FeSbO$_4$ (space group I4$_1$md)
functional: r²SCAN+U
largest altermagnetic splitting: 0.59 eV
mean altermagnetic splitting: 0.123 eV
lead of the best altermagnetic order over the best other: 14.1 meV per magnetic atom